Calculated properties

HfLa<sub>2</sub>Se<sub>5</sub> [Pnma] / r²SCAN+rVV10 / mean atomic volume 24.6 Å³/atom